First-principles data

## stannite Cu2ZnGeS4 (I-42m)
r²SCAN results
high-frequency dielectric constant ε∞ (r2SCAN): 8.09
observed: Cu2ZnGeS4 (phase not stated): electronic permittivity 6.3 (Sellmeier extrapolation to infinite wavelength, spectroscopic ellipsometry)